Calculations on orthorhombic HfNiGe [Pnma, #62] with PBEsol yield a shear modulus of 95 GPa and a Young's modulus of 240 GPa.
Calculations on the orthorhombic Mg<sub>2</sub>Pd<sub>6</sub>P(031) surface [Immm, #71] with r²SCAN yield a work function of 4.5 eV.
Calculations on Ag2CdSiSeS3 [Cm] with strained cells' levels (r2SCAN, without spin-orbit coupling) yield an electrons' deformation potential of 5.3 eV.
Calculations on trigonal Ta<sub>4</sub>CN [P-3m1, #164] with r²SCAN yield a net magnetic moment of 0.0 μB/atom.
Calculations on murdochite-type Ni<sub>6</sub>MnO<sub>8</sub> with r2SCAN+U, with HSE06's ε∞ yield a static dielectric constant of 11.
Calculations on monoclinic Mg<sub>2</sub>Si<sub>2</sub>AsP<sub>3</sub> [C2, #5] with HSE06 yield a computed least direct gap of 1.93 eV.
With r²SCAN, we obtain for Zr4NiGa [P4/mcc] a volume of 19 Å³/atom.
Calculations on orthorhombic MgIn<sub>2</sub>GeN<sub>4</sub> [Pmn2<sub>1</sub>, #31] (temperature: 300, bands: hse06, carriers: holes, doping: 19) with phonons at Γ and the response to a field (r2SCAN+rVV10) yield a static permittivity, as AMSET was given it of 10.4 and a polar phonon's effective energy of 76 meV.
Calculations on orthorhombic Ca<sub>5</sub>Al<sub>2</sub>As<sub>6</sub> [Pbam, #55] with r2SCAN+rVV10 yield a net magnetic moment of 0.0 μB/atom.
Calculations on orthorhombic CuMgGaTe<sub>3</sub> [C222<sub>1</sub>, #20] with r2SCAN+rVV10 yield a bulk modulus of 50 GPa.
Calculations on cubic Ce<sub>4</sub>As<sub>3</sub> [I-43d, #220] with r²SCAN yield a density of 6.89 g/cm³, an energy above competing phases of 23 meV/atom, a cohesive energy of 4.98 eV/atom and a states at Fermi level of 0.43 per eV per atom. In the lab, it shows a density of 7.028 g/cm³ (anti-Th3P4 type, X-ray diffraction).
With r²SCAN, we obtain for tetragonal HfCoGa<sub>5</sub> [P4/mmm, #123] a bulk modulus of 122 GPa.
Calculations on hexagonal La<sub>5</sub>CuBi<sub>3</sub> [P6<sub>3</sub>/mcm, #193] with r²SCAN (remark: the magnetic order is undecided) yield a net magnetic moment of 0.3 μB/atom.
With r²SCAN, we obtain for Y2Pd2In [P4/mbm] a formation energy of -0.9 eV/atom.
With r2SCAN+rVV10, from the optical spectrum, we obtain for hexagonal Tm<sub>10</sub>In<sub>3</sub>Sb<sub>3</sub> [P-62m, #189] a plasma energy of the free electrons of 1.67 eV.
Calculations on 1T-SiTe<sub>2</sub> with r2SCAN+rVV10 yield a volume of 28 Å³/atom.
With AMSET without the carriers' screening of phonons (r2SCAN's bands fitted to HSE06's, with spin-orbit coupling), we obtain for orthorhombic Li<sub>2</sub>MgGeO<sub>4</sub> [Pmn2<sub>1</sub>, #31] a mobility of holes at 900 K by AMSET of 0.0 cm²/(V s), a peak power factor with holes at 900 K by AMSET of 1.3 μW/(cm K²), a Seebeck coefficient with 10¹⁹ holes per cm³ at 900 K by AMSET of 675 μV/K, a peak figure of merit with holes at 900 K for an assumed lattice of 0.12, a mobility of holes at 900 K by AMSET along the second-best axis of 0.0 cm²/(V s) and a rate at which polar phonons scatter holes in the pure crystal at 900 K of 1200.7 per ps.
With an independent-particle absorption spectrum (r2SCAN, shifted to HSE06's gap), we obtain for monoclinic Ti<sub>3</sub>SnO<sub>8</sub> [P2, #3] a computed height of the onset of absorption above the band gap of 0.27 eV, a birefringence at 589 nm of 0.145 and a refractive index at 589 nm of 2.36.
Calculations on trigonal Sr<sub>3</sub>P<sub>2</sub>O<sub>2</sub>S<sub>6</sub> [P-3, #147] with a calculation of effective masses (r2SCAN on HSE06's structure, without spin-orbit coupling) yield a holes' distance to the next band at their edge of 0.30 eV.
With HSE06, we obtain for monoclinic WCdSr2O6 a volume of 14 Å³/atom.
With HSE06, we obtain for PbMg2O4 [Fd-3m] a computed least direct gap of 2.12 eV.
With r²SCAN, we obtain for hexagonal HoPtIn [P-62m, #189] a phonon-limited resistivity at 300 K of 44 μΩ cm.
Calculations on rhombohedral Sc<sub>3</sub>Al<sub>5</sub>O<sub>12</sub> [R-3, #148] with HSE06 yield a computed least direct gap of 6.37 eV.
With r2SCAN+rVV10, we obtain for the monoclinic Fe<sub>5</sub>B<sub>2</sub>(310) surface [C2/c, #15] a work function of 4.6 eV.